Calculated properties

crystal, space group, system, method, remark, ΔE_f [eV]
Ca2Au3InGa4, P-4m2, "neutral Ca-on-Au antisite (5-fold site), 30-atom cell, from the pure elements", PET-OMat-S (machine-learned potential), -, 1.82
Cu2MnGeSe4, Pmn21, "neutral Ge vacancy, 32-atom cell, from the pure elements", r²SCAN, -, 2.23
NbCaSr₂O₆, P2₁/c, "Vac_O (q = 0) (site 2 of 3), vs. pure elements, 40 atoms/cell", r2SCAN+D3(BJ)-ATM, -, -0.80
Sn₄TiS₂Se₈, P3m1, "S_Se (q = 0) (site 4 of 8), vs. pure elements, 45 atoms/cell", r2SCAN+D3(BJ), -, -0.28
Sn₃Pd₁₂W, P4/mmm, "W_Sn (q = 0) (site 2 of 2), vs. pure elements, 32 atoms/cell", mBEEF, doubtful: it includes the strain energy of another functional's geometry, 3.22
Ga5AlP3Sb3, Pmm2, "neutral Al-on-P antisite (site 3 of 3), 24-atom cell, from the pure elements", r²SCAN, -, 3.14
NiSr₂H₅, I4mm, "Vac_H (q = 0) (site 2 of 2), vs. pure elements, 32 atoms/cell", r²SCAN, "doubtful: the cells may be in different spin or electronic states, so their differences needn't come from the stated change", 0.28
Ga5AlP2As4, P3m1, "neutral P vacancy (site 1 of 2), 36-atom cell, from the pure elements", HSE, doubtful: it includes the strain energy of another functional's geometry, 3.97
Hf4GaN2, P21/m, "neutral Hf vacancy (3-fold site), 28-atom cell, from the pure elements", GGA-PBEsol, doubtful: it relaxed to a cell whose proportions differ from the given one's by over 8%, 2.46
Ni₅FeP, P4/mmm, "Vac_Ni (q = 0) (11-fold site), vs. pure elements, 28 atoms/cell", r²SCAN, -, 1.46
Ca4AuAg2, R-3m, "neutral Ca vacancy (5-fold site), 28-atom cell, from the pure elements", GGA-PBEsol, -, 1.36
ordered NiSe₀.₅S₁.₅, -, "Vac_S (q = 0) in a sheet, vs. pure elements, 36 atoms/cell", GGA-PBEsol, -, 0.93
Mo₄SSe₅Te₂, P3m1, "Vac_Mo (q = 0) (site 4 of 4), vs. pure elements, 36 atoms/cell", SCAN+rVV10, doubtful: it includes the strain energy of another functional's geometry, 3.99
Ga₇InAs₂Sb₆, P1, "Vac_Ga (q = 0) (site 1 of 7), vs. pure elements, 32 atoms/cell", GGA-PBEsol, doubtful, 2.03
ZnCd₇SeTe₇, R3m, "Vac_Te (q = 0) (site 6 of 7), vs. pure elements, 48 atoms/cell", vdW-DF3-opt2, doubtful: it includes the strain energy of another functional's geometry, 2.26
Sr2NiCuAs2, P-6m2, "neutral Cu-on-As antisite (next to 3 Ni), 24-atom cell, from the pure elements", GGA-PBEsol, doubtful, 3.07
K2SrNiN6O12, Fm-3, "neutral Sr-on-K antisite, 44-atom cell, from the pure elements", GGA-PBEsol, -, -1.19
In₁₂YCa₃, P4/mmm, "Caᵢ (q = 0), vs. pure elements, 32 atoms/cell", PET-OMAD-S (machine-learned potential), -, 1.43
Cu₁₉Ag, P1̄, "Vac_Cu (q = 0) (site 9 of 10), Ag-rich limit, 40-atom supercell", HSE, doubtful: it includes the strain energy of another functional's geometry, 1.03
ordered Sc₀.₅Al₀.₅N, Pm, "Vac_Al (q = 0) (site 3 of 4), vs. pure elements, 32 atoms/cell", PET-OMat-S (machine-learned potential), "doubtful: the cell, or its vacuum, may be too small for this result", 7.98
La8AgGa2, P-1, "neutral Ga interstitial, 33-atom cell, from the pure elements", HSE, doubtful: it includes the strain energy of another functional's geometry, -0.38
MnCo3Se4, P-43m, "neutral Mn-on-Co antisite, 32-atom cell, from the pure elements", PET-OMat-S (machine-learned potential), -, -0.01
Rh₃Mg₃Ge, R3̄m, "Vac_Ge (q = 0), vs. pure elements, 28 atoms/cell", OFR2, doubtful: it includes the strain energy of another functional's geometry, 3.51
CuY₈Te₄Se₃, R3̄m, "Vac_Y (q = 0) (next to 1 Cu, 2 Se and 3 Te), vs. pure elements, 32 atoms/cell", MACE-MPA-0 (machine-learned potential), -, 1.69
Sn₂Ni, Fm3̄m, "Vac_Sn (q = 0), Ni-rich limit, 24-atom supercell", LDA, doubtful: it includes the strain energy of another functional's geometry, 1.46
breathing pyrochlore Cr₄GaCuS₈, -, "Cuᵢ (q = 0), vs. pure elements, 28 atoms/cell", r2SCAN+rVV10, not the ground state; doubtful: it includes the strain energy of another functional's geometry, 1.57
Mo₂Ti₂S₅Te₃, P3m1, "Vac_S (q = 0) (site 3 of 5), vs. pure elements, 36 atoms/cell", PET-OMat-S (machine-learned potential), doubtful: it includes the strain energy of another functional's geometry, 1.10
BiIrY, P31m, "Vac_Ir (q = 0) (next to 3 Bi and 6 Y), vs. pure elements, 27 atoms/cell", PET-MAD-S 1.6 (machine-learned potential), -, 0.74
Zr4N3, C2/m, "neutral N vacancy (site 2 of 2), 42-atom cell, Zr-rich", HSE, doubtful: it includes the strain energy of another functional's geometry, -0.01
VAu6Ag, P4/mmm, "neutral Au-on-V antisite, 32-atom cell, from the pure elements", r²SCAN, -, 0.08
Mo₂Ti₆SiC₃, C2, "Vac_Mo (q = 0), vs. pure elements, 24 atoms/cell", OFR2, doubtful: it includes the strain energy of another functional's geometry, 0.64
Ni₃Pd₃GeSi₅, P4mm, "Vac_Ge (q = 0), vs. pure elements, 48 atoms/cell", r²SCAN, -, 0.67